DFT results

* FeCl2 (ferrous chloride) (space group R-3m): SCAN calculated band-gap energy 0.00 eV
* HoS (space group Fm-3m), (110) surface, 3.9 Å film: PBE calculated band-gap energy 0.00 eV
* ordered Hf0.5Ti0.5O2 (space group P21), (100) slab, 4.9 Å film: PBEsol calculated band-gap energy 2.72 eV [measured: Hf0.5Ti0.5O2 (orthorhombic, Pbcn): optical gap 3.42 eV (nanostructure, nanocrystalline sputtered film, allowed indirect transition, optical transmission)]
* tetragonal sodium borohydride (space group P42/nmc), (001) slab, 5.8 Å film: HSE06 calculated band-gap energy 6.90 eV